AuCdSb in F-43m, neutral Cd interstitial, 24-atom cell, from the pure elements by DFT-PBEsol => E_form 1.56 eV
ordered Ge0.25Si0.75O2 in C2/m, nitrogen dopant on an oxygen site (site 1 of 3), 4.17% N doping by DFT-PBEsol => total magnetic moment per cell 1 μB, max. atomic spin moment ms 0.527 μB
HfZr2CN2 in Imm2, (010) surface, 4.6 Å film by DFT-PBE => electron work function 2.41 eV
ordered AlTa0.5Nb0.5O4 in Cm by hybrid DFT (HSE06) (remark: doubtful: it includes the strain energy of another functional's geometry) => ΔH_mix relative to AlTaO4 (Cmc21) and AlNbO4 (Cmc21) 1.766 meV/atom
LuThAl6 in P-6m2, neutral boron in an interstitial position, 24-atom host supercell by DFT-PBEsol => density of states within about 0.4 eV of the Fermi energy 0.410 states/eV per atom
TiS2 in P63/mmc, 2D form, 1 monolayer by DFT (LDA) => valence band maximum below the vacuum level 6.90 eV
ordered PtGe0.5Si0.5 in P21/m by DFT-PBE (remark: doubtful: it includes the strain energy of another functional's geometry) => ΔEf -0.56 eV atom⁻¹
Al3BAs4 in P3m1, carbon dopant on an arsenic site (site 4 of 4), 1/16 substitution by DFT-PBEsol => computed maximum bandgap in the neighbourhood of the Fermi energy 0.287 eV, computed highest occupied to lowest unoccupied eigenvalue gap 0.000 eV
Pb3Sn in P63/mmc, (0001) surface, 11.3 Å film by CHGNet 0.3.0 (machine-learned potential) => specific surface energy 0.16 J/m2
NbW2 in I4/mmm, (100) surface, 8.0 Å film by DFT-PBE => mean nearest-neighbor separation 2.669 Å, film thickness measured between the outermost atomic centers 6.551 Å, minimum nearest-neighbour distance 2.552 Å
TaNbC2 in R-3m, (10-10) surface, 4.6 Å film by DFT-PBE => computed electronic band gap 0.00 eV
NaMg4Sc in F-43m, neutral scandium on the sodium site, 24-atom host supercell by DFT-PBEsol => density of states within about 0.4 eV of the Fermi energy 0.863 states/eV per atom
ordered Ge0.75Si0.25O2 in C2/m by HSE03 => computed electronic band gap 3.99 eV
GaBNAs in Pmn21 by MACE-MPA-0 (machine-learned potential) => V/N 13.3 Å3/atom
Cu2CdSnO4 (010) in C2/m, 8.1 Å slab by MACE-MPA-0 (machine-learned potential) => specific surface energy 0.73 J/m2
Ti2CN in R-3m, neutral titanium vacancy (next to 6 C), 32-atom host supercell by AM05 => density of states within about 0.4 eV of the Fermi energy 0.284 states/eV per atom
MoSi2-type Au2Al (001), 17.5 Å slab by DFT-PBE => density of states within about 0.2 eV of the Fermi energy 0.255 states/eV per atom
Hf3TaS3Se5 in Pm, sheet, 2 layers by PBE+D3(BJ) => density of states within about 0.2 eV of the Fermi energy 0.285 states/eV per atom
Zn2HfGeO6 in R3, niobium dopant on a germanium site, 1/4 substitution by DFT-PBEsol => length of lattice vector a 5.168 Å, c-axis lattice parameter 13.88 Å, mean dopant-site bond length (CN = 6) 2.024 Å, relative change in volume per atom 2.162 %
ordered Cs0.5Li0.5Br (100) in P4/nmm, 15.7 Å slab by HSE06@PBE => EA 1.50 eV
Ga4PN3 in P-43m by DFT-PBE => ΔH_mix relative to GaN (F-43m) and GaP (F-43m) 199.1 meV/atom
ordered Sn0.5Ge0.5 (110) in F-43m, 4.4 Å slab, dangling bonds saturated with H by SevenNet-0 (machine-learned potential) => E_surf with the bulk solid and H2 molecules as reference states 0.197 J/m2
chalcopyrite ZnSnP2 (110) in I-42d, 8.0 Å slab by DFT-PBEsol => specific surface energy 0.80 J/m2
NiFe in R-3m, (10-10) surface, 4.3 Å film by EAM (force field) => specific surface energy 1.79 J/m2
MnP, (100) slab, about 8 Å thick, with boron in place of the outermost phosphorus by DFT-PBE => density of states within about 0.2 eV of the Fermi energy 0.668 states/eV per atom, near-EF spin polarization -37.92 %, max. atomic spin moment ms 2.063 μB
wurtzite CdSe (11-20), 6.4 Å slab by DFT-PBEsol => mean nearest-neighbor separation 2.589 Å, film thickness measured between the outermost atomic centers 4.633 Å, minimum nearest-neighbour distance 2.565 Å
MgZnSiO4 in Imma by DFT-PBE => length of lattice vector a 5.758 Å, unit cell dimension b 5.847 Å, c-axis lattice parameter 8.195 Å
CsCl-type CsBr in Pm-3m by DFT-PBEsol => shear modulus (VRH average) 9.52 GPa, Young's modulus (Voigt–Reuss–Hill average) 23.79 GPa, elastic constant C11 31.20 GPa, elastic constant C12 8.15 GPa, elastic constant C44 8.38 GPa, Poisson's ratio νH in the Hill approximation 0.249 [experiment: shear modulus = 8.8 GPa, Young's modulus = 22.3 GPa (polycrystal, 300 K, Hill average computed from single-crystal elastic constants), C11 = 30.63 GPa (CsCl type, single crystal, 298 K, adiabatic), C12 = 8.07 GPa (CsCl type, single crystal, 298 K, adiabatic), C44 = 7.5 GPa (CsCl structure, single crystal, 298 K, adiabatic, ultrasonic), Poisson's ratio = 0.257 (polycrystal, 300 K, Hill average computed from single-crystal elastic constants)]
GaAlO3 (10-11) in R-3, 4.1 Å slab by DFT-PBE => valence band maximum below the vacuum level 6.14 eV
2H-WS2, chromium dopant on a tungsten site, 1/8 substitution by rVV10 (remark: doubtful) => length of lattice vector a 3.201 Å, c-axis lattice parameter 12.43 Å, mean dopant-site bond length (CN = 6) 2.365 Å, relative change in volume per atom -1.183 %
Zn2Al3 in P-1 by DFT (r2SCAN) => density of states within about 0.4 eV of the Fermi energy 0.328 states/eV per atom
Bi2O3 in R-3c, (0001) surface, 9.2 Å film by HSE06@PBE => computed electronic band gap 3.16 eV [experiment: bulk Bi2O3 (α, monoclinic, P21/c): band gap = 2.8 eV]